First-principles data

[LAK on r2SCAN geometries] amorphous 5:1:3 indium-gallium-zinc oxide, O atom (bonded to 1 In, 1 Ga and 2 Zn; to 1 Ga and 2 Zn without the defect; 2.46 Å from the defect) at interstitial H (charge -1; as a hydroxyl; nearest metals Zn at 2.4 Å, Zn at 2.4 Å, In at 2.7 Å, In at 2.7 Å and Ga at 2.7 Å) (remark: such values missed their lab check; a learned potential made the glass; it may ionize in a larger cell; metals trap two of the electrons, and in HSE06 such forms are almost never as stable as charge +1): oxygen-17 quadrupolar coupling C_Q = -2.77 MHz
[HSE06 on r2SCAN geometries] amorphous Ga2O3, O atom (bonded to 3 Ga; 2.76 Å from the defect) at interstitial H (charge -1; as a hydroxyl; nearest metals Ga at 2.4 Å, Ga at 2.6 Å, Ga at 2.7 Å, Ga at 2.8 Å and Ga at 2.9 Å) (remark: such values missed their lab check; a learned potential made the glass; metals trap two of the electrons, and in HSE06 such forms are almost never as stable as charge +1; includes a lasting rearrangement of the glass): oxygen-17 quadrupolar coupling C_Q = 5.35 MHz
[LAK on r2SCAN geometries] non-crystalline In-Ga oxide of metal composition In:Ga = 3:1, O atom (bonded to 4 In; 2.90 Å from the defect) at interstitial H (charge -1; as H on metal; nearest metals Ga at 1.5 Å, In at 2.3 Å, In at 2.5 Å, In at 3.3 Å and Ga at 3.4 Å) (remark: such values missed their lab check; a learned potential made the glass; usually not the lowest form at this charge; includes a lasting rearrangement of the glass): oxygen-17 quadrupolar coupling C_Q = 1.96 MHz
[LAK on r2SCAN geometries] InGaZnO₄ quenched into the amorphous state at 270 K ps⁻¹, O atom (bonded to 1 In, 2 Ga and 1 Zn; 3.00 Å from the defect) at interstitial H (charge -1; as H on metal; nearest metals Ga at 1.6 Å, Zn at 3.0 Å, In at 3.0 Å, Zn at 3.1 Å and Ga at 3.2 Å) (remark: such values missed their lab check; a learned potential made the glass; usually not the lowest form at this charge; includes a lasting rearrangement of the glass): oxygen-17 quadrupolar coupling C_Q = -2.38 MHz
[HSE06 on r2SCAN geometries] amorphous 2:1:2 indium-gallium-zinc oxide, O atom (bonded to 1 In and 3 Zn; 3.71 Å from the defect) at an O vacancy (charge 0; the missing O was bonded to 2 In and 2 Zn; nearest metals In at 2.0 Å, In at 2.2 Å, Zn at 2.6 Å, Zn at 3.1 Å and In at 3.7 Å) (remark: such values missed their lab check; a learned potential made the glass; it may ionize in a larger cell): oxygen-17 quadrupolar coupling C_Q = 2.21 MHz
[HSE06 on r2SCAN geometries] amorphous In-Ga-Zn oxide (In:Ga:Zn = 1:1:4), O atom (bonded to 1 In and 3 Zn; 3.44 Å from the defect) at interstitial H (charge +1; as a hydroxyl; nearest metals Zn at 2.4 Å, Ga at 2.5 Å, Zn at 2.7 Å, Zn at 2.7 Å and Zn at 2.7 Å) (remark: such values missed their lab check; a learned potential made the glass; includes a lasting rearrangement of the glass): oxygen-17 quadrupolar coupling C_Q = 2.14 MHz
[LAK on r2SCAN geometries] amorphous In-Ga-Zn oxide (In:Ga:Zn = 2:3:1), O atom (bonded to 3 In and 1 Ga; 1.94 Å from the defect) at interstitial H (charge -1; as a hydroxyl; nearest metals Ga at 2.3 Å, Ga at 2.4 Å, Ga at 2.5 Å, In at 2.5 Å and In at 2.8 Å) (remark: such values missed their lab check; a learned potential made the glass; it may ionize in a larger cell; metals trap two of the electrons, and in HSE06 such forms are almost never as stable as charge +1): oxygen-17 quadrupolar coupling C_Q = -2.80 MHz
[LAK on r2SCAN geometries] amorphous 2:1:3 indium-gallium-zinc oxide, O atom (bonded to 3 In and 1 Ga; 2.75 Å from the defect) at an O vacancy holding two H (charge 0; as two H on metals; the missing O was bonded to 1 In and 2 Zn; nearest metals Zn at 2.2 Å, In at 2.2 Å, Zn at 2.4 Å, In at 2.9 Å and Zn at 3.2 Å) (remark: such values missed their lab check; a learned potential made the glass; the sign means little, as η is near 1): oxygen-17 quadrupolar coupling C_Q = -2.83 MHz
[LAK on r2SCAN geometries] non-crystalline In-Ga oxide of metal composition In:Ga = 1:1, O atom (of a hydroxyl; neighbours Ga at 1.91 Å (which has 5 O), Ga at 2.03 Å (5 O), In at 2.63 Å (7 O); H at 0.985 Å; 0.99 Å from the defect) at interstitial H (charge -1; as a hydroxyl; nearest metals Ga at 2.5 Å, Ga at 2.5 Å, Ga at 2.5 Å, In at 2.5 Å and Ga at 3.1 Å) (remark: such values missed their lab check; a learned potential made the glass; metals trap two of the electrons, and in HSE06 such forms are almost never as stable as charge +1; includes a lasting rearrangement of the glass): oxygen-17 quadrupolar coupling C_Q = -5.27 MHz, asymmetry η_Q of the quadrupole coupling tensor = 0.66
[r²SCAN] amorphous In-Ga-Zn oxide (In:Ga:Zn = 4:2:3), O atom (bonded to 2 In and 2 Zn; 3.36 Å from the defect) at interstitial H (charge -1; as H on metal; nearest metals Zn at 1.7 Å, In at 2.0 Å, Zn at 2.4 Å, Ga at 3.2 Å and In at 3.2 Å) (remark: such values missed their lab check; a learned potential made the glass; usually not the lowest form at this charge): oxygen-17 quadrupolar coupling C_Q = 2.23 MHz, asymmetry η_Q of the quadrupole coupling tensor = 0.35
[LAK on r2SCAN geometries] amorphous In-Ga-Zn oxide (In:Ga:Zn = 3:1:1), O atom (bonded to 3 In and 1 Zn; 3.25 Å from the defect) at an O vacancy (charge +2; the missing O was bonded to 2 In and 2 Zn; nearest metals In at 2.2 Å, In at 2.3 Å, Zn at 2.4 Å, Zn at 2.8 Å and Zn at 3.0 Å) (remark: such values missed their lab check; a learned potential made the glass): oxygen-17 quadrupolar coupling C_Q = 3.24 MHz
[HSE06 on r2SCAN geometries] amorphous In-Ga-Zn oxide (In:Ga:Zn = 1:3:6), O atom (bonded to 1 Ga and 2 Zn; 3.21 Å from the defect) at an O vacancy holding one H (charge +1; as H on metal; the missing O was bonded to 1 In and 2 Zn; nearest metals Zn at 1.9 Å, In at 2.1 Å, Zn at 2.4 Å, Zn at 3.0 Å and Zn at 3.0 Å) (remark: such values missed their lab check; a learned potential made the glass): oxygen-17 quadrupolar coupling C_Q = 6.22 MHz